Simulation summary

| formula | symmetry | case | method | remark | result |
|---|---|---|---|---|---|
| a vacancy of Se in free-standing monolayer WSe2 (2H) under 4% biaxial tension | - | - | hybrid DFT (HSE06) | such sites, shapes and spins missed their lab check | net spin moment (charge 0) 0.0 μB |
| aqueous C10H18N2O8²⁺ | - | singlet, protonated at amine N ×2 and carboxyl O ×4; ligand, in any protonation state: ethylenediaminetetraacetate | B3LYP-D4/C-PCM with 12 explicit outer waters | - | mean number of hydrogen bonds donated to the outer waters 4.7; mean number of hydrogen bonds accepted from the outer waters 4.3 |
| gallium nitride | - | nearest-neighbor As_N–v_N pair, charge 0, spin 1/2, about Cs symmetry, nucleus: As with 4 Ga at 2.27 to 2.31 Å, part of the defect, 3.56 Å from the atom with the most spin | hybrid DFT (HSE06) | - | quadrupole coupling eQVzz/h of ⁷⁵As 47.4 MHz; field-gradient asymmetry η 0.34; net spin on the atom (in its Voronoi cell) -0.004 electrons; net s spin on the atom (in its PAW sphere) -0.001 electrons; net p spin on the atom (in its PAW sphere) -0.003 electrons |
| encounter complex for gas-phase formation of Nb(N(CH₃)₂)F₄ and SiH₃F from NbF₅ and SiH₃N(CH₃)₂ by ligand exchange | - | S = 0 | PW6B95-D3(BJ)//ωB97X-D3(BJ) | not checked against measurements | enthalpy at 298 K relative to the separated reactants -103.2 kJ/mol |
| CH₃C(CH₂)N/Mo(110) | - | - | r²SCAN+rVV10//rev-vdW-DF2 | the same calculation in rev-vdW-DF2 missed its lab check | formation energy (against CH4(g), NH3(g) and H2(g)) 0.96 eV |
| decomposition of adsorbed OH to adsorbed atomic H and O on silicon-terminated IrSi(011) (b < a < c axis convention) | - | - | r²SCAN+rVV10//rev-vdW-DF2 | not checked against measurements | reaction energy (each species adsorbed separately) 1.05 eV |
| AlN | P63mc | Zn on Al's site at the inversion domain boundary of the type IDB* on (10-10), charge -1 | PBEsol on r²SCAN geometries | not checked against measurements | segregation energy (on the site nearest the fault plane, negative if bound) -0.049 eV |
| methyl-functionalized amorphous SiO₂ (model of SiOCH) with 2.8 Si-CH₃/nm² and 1.4 OH/nm² | - | full inhibitor layer of benzoic acid (bound by PhCOOH + OH* → C7H5O2* + H2O), lateral cell area 1.45 nm², 0.7 molecules per square nanometre | r²SCAN+rVV10 | another form might fill its gaps; one patch of a glass that a learned potential made; the slab may have a lower form; this layer may not form | highest occupied level of the slab (relative to vacuum) -6.69 eV; lowest unoccupied level of the slab (relative to vacuum) -2.28 eV |
| H transfer from N₂H₄* to hfac* to form Hhfac* and NH₂NH* on the Rh(111) surface | - | Hhfac: hexafluoroacetylacetone (enol), hfac: hexafluoroacetylacetonate | harmonic transition-state theory on optB88-vdW//rev-vdW-DF2 | the same calculation in rev-vdW-DF2 missed its lab check on barriers; the saddle has no imaginary mode on a rigid slab; a lower minimum lies just before the saddle | log10 of the forward rate constant in s⁻¹ (200 °C, per site at unit coverages) 13.0; log10 of the forward rate constant in s⁻¹ (300 °C, per site at unit coverages) 12.9; log10 of the forward rate constant in s⁻¹ (400 °C, per site at unit coverages) 12.7 |
| pair of Ru(0001) electrodes separated by amorphous HfO₂ | - | Ru atom (bonded to 1 O at 2.17 Å, 9 Ru at 2.62 to 2.75 Å and 1 Hf at 3.57 Å; in the electrode's outer plane) in a stack | DFT (r2SCAN) | one small model of the interface; the stack has a lower, rebuilt form | Bader charge of Ru (ground state) 0.14 e |
| reaction SiOH* → OH* + Si* on Si-terminated hexagonal MoSi2(10-11) | - | - | harmonic transition-state theory on r²SCAN+rVV10//rev-vdW-DF2 | the same calculation in rev-vdW-DF2 missed its lab check on barriers | log10 of the forward rate constant in s⁻¹ (200 °C) 1.7; log10 of the forward rate constant in s⁻¹ (300 °C) 3.6; log10 of the forward rate constant in s⁻¹ (400 °C) 4.8; log10 of the backward rate constant in s⁻¹ (300 °C, per site at unit coverages) 2.4 |
| MoOI adsorbed on Si-terminated Mo3Si(110) | - | - | r²SCAN+rVV10//rev-vdW-DF2 | the same calculation in rev-vdW-DF2 missed its lab check on binding energies | harmonic free energy of adsorption at 10 Pa (200 °C) -3.88 eV; harmonic free energy of adsorption at 10 Pa (300 °C) -3.58 eV; harmonic free energy of adsorption at 10 Pa (400 °C) -3.28 eV |